First-principles data

DSH predicts that KAlS2 [I-42d] has a calculated smallest direct gap of 5.896 eV.